Computed values

Q: What does rev-vdW-DF2//r²SCAN+rVV10 give for (1-ethyl-1,4-cyclohexadiene)(ethylbenzene)ruthenium adsorbed on a full inhibitor layer of butylphosphonic acid (bound by BuPO3H2 → PC4H10O3* + ½ H2; 5.7 per nm²) on bare Ru(0001) slab (1.57 nm² surface unit cell) (remark: not checked against measurements; crowded by its periodic images; the reference layer relaxed to a lower form)?
A: The molecular ΔE_ads (negative for binding) is -0.69 eV.

Q: What does optB88-vdW//r²SCAN+rVV10 give for MoCl5 adsorbed on a full inhibitor layer of (dimethylamino)trimethylsilane (bound by SiMe3(NMe2) + H* → SiC3H9* + C2H7N; 2.0 per nm²), less one molecule per cell, on OH- and NH-terminated β-Si3N4(0001) (6.0 OH/nm², 6.0 NH/nm²) (1.50 nm² surface unit cell) (remark: not checked against measurements; the slab has a lower form)?
A: The molecular ΔE_ads (negative for binding) is -1.46 eV.

Task: estimate the rev-vdW-DF2//r²SCAN+rVV10 result for tetrakis(dimethylamido)hafnium adsorbed on a full inhibitor layer of butylphosphonic acid (bound by BuPO3H2 + OH* → PC4H10O3* + H2O; 3.4 per nm²), less one molecule per cell, on a-SiO2 with a surface OH coverage of 4.1 per nm² (1.45 nm² surface unit cell) (remark: not checked against measurements; one patch of a glass that a learned potential made; the slab has a lower form).
Answer: molecular ΔE_ads (negative for binding) -1.25 eV

Q: What does rev-vdW-DF2//r²SCAN+rVV10 give for (ethylcyclopentadienyl)(pyrrolyl)ruthenium adsorbed on TiN(111), with a full layer of O in the places of the next N, and H on one O in three (0.93 nm² cell) (remark: not checked against measurements)?
A: The molecular ΔE_ads (negative for binding) is -1.23 eV.

Task: estimate the ωB97M-V//r²SCAN+rVV10 result for HfCl4 adsorbed on a full inhibitor layer of butylphosphonic acid (bound by BuPO3H2 + OH* → PC4H10O3* + H2O; 3.3 per nm²), less one molecule per cell, on a-HfO2 with a surface OH coverage of 6.7 per nm² (1.19 nm² surface unit cell) (remark: not checked against measurements; includes a rearrangement of the surface; one patch of a glass that a learned potential made).
Answer: molecular ΔE_ads (negative for binding) -2.09 eV

Q: What does RPBE//r²SCAN+rVV10 give for TiCl4 adsorbed on bare Co(0001) slab (0.84 nm² surface unit cell) (remark: not checked against measurements)?
A: The molecular ΔE_ads (negative for binding) is -0.38 eV.

Q: What does ωB97M-V//r²SCAN+rVV10 give for SiH4 adsorbed on H/Si(100)-(2×1) at one H per dimer atom (1.18 nm² surface unit cell) (remark: not checked against measurements)?
A: The molecular ΔE_ads (negative for binding) is -0.26 eV.

Task: estimate the RPBE//r²SCAN+rVV10 result for NH3 adsorbed on a full inhibitor layer of acetylacetone (enol) (bound by Hacac → C5H7O2* + ½ H2; 2.7 per nm²) on bare W(110) slab (1.48 nm² surface unit cell) (remark: r2SCAN+rVV10 missed its lab check on layers' densities and losses).
Answer: molecular ΔE_ads (negative for binding) 0.40 eV

Task: estimate the r²SCAN+rVV10 result for tetrakis(dimethylamido)hafnium adsorbed on a full inhibitor layer of acetylacetone (enol) (bound by Hacac → C5H7O2* + ½ H2; 2.7 per nm²), less one molecule per cell, on bare Cu(111) (1.48 nm² cell) (remark: not checked against measurements; the inhibitors move aside, over an unknown barrier).
Answer: molecular ΔE_ads (negative for binding) -1.26 eV

Task: estimate the optB88-vdW//r²SCAN+rVV10 result for isopropoxodimethylaluminium adsorbed on a full inhibitor layer of bis(dimethylamino)dimethylsilane (bound by SiMe2(NMe2)2 + H* → SiC4H12N* + C2H7N; 1.8 per nm²), less one molecule per cell, on a-Al2O3 with a surface OH coverage of 7.2 per nm² (1.11 nm² surface unit cell) (remark: not checked against measurements; one patch of a glass that a learned potential made; the slab has a lower form).
Answer: molecular ΔE_ads (negative for binding) -2.53 eV

Q: What does rev-vdW-DF2//r²SCAN+rVV10 give for H2 adsorbed on amorphous TiO2 substrate (OH density 4.1/nm²) after the Ru(tmm)(CO)3 precursor chemisorbs on O-H* without ligand loss to give O-Ru(CO)3(tmm·H)* (1.46 nm² surface unit cell) (remark: not checked against measurements; one patch of a glass that a learned potential made)?
A: The molecular ΔE_ads (negative for binding) is -0.04 eV.

Q: What does rev-vdW-DF2//r²SCAN+rVV10 give for MoO2Cl2 adsorbed on a full inhibitor layer of N,N-dimethylaniline (bound by PhNMe2 → C8H10N* + ½ H2; 2.0 per nm²), less one molecule per cell, on bare Mo(110) (1.54 nm² cell) (remark: not checked against measurements)?
A: The molecular ΔE_ads (negative for binding) is -4.22 eV.

Q: What does rev-vdW-DF2//r²SCAN+rVV10 give for MoOF4 adsorbed on amorphous WO3 with 4.1 OH per nm² (a model of tungsten's native oxide) (1.46 nm² cell) (remark: not checked against measurements; one patch of a glass that a learned potential made)?
A: The molecular ΔE_ads (negative for binding) is -0.80 eV.

Q: What does r²SCAN+rVV10 give for H2 adsorbed on Cu2O(100) with 5.6 bridging OH per nm² (a model of copper's native oxide), carrying the product of O-H* + MoCl5 → O-MoCl4* + HCl (1.43 nm² cell) (remark: not checked against measurements)?
A: The molecular ΔE_ads (negative for binding) is -0.13 eV.

Q: What does rev-vdW-DF2//r²SCAN+rVV10 give for bis(cyclopentadienyl)ruthenium adsorbed on bare Pt(111) (1.07 nm² cell) (remark: this method missed its lab check on desorption; crowded by its periodic images; its electronic state is in doubt; the adsorbed molecule has a nearly broken bond)?
A: The molecular ΔE_ads (negative for binding) is -1.82 eV.

Q: What does ωB97M-V//r²SCAN+rVV10 give for tricarbonyl(trimethylenemethane)ruthenium adsorbed on a full inhibitor layer of acetic acid (bound by AcOH + OH* → C2H3O2* + H2O; 4.5 per nm²), less one molecule per cell, on hydroxylated monoclinic ZrO2(-111), with 4.5 bridging OH per nm² (1.33 nm² cell) (remark: not checked against measurements)?
A: The molecular ΔE_ads (negative for binding) is -1.00 eV.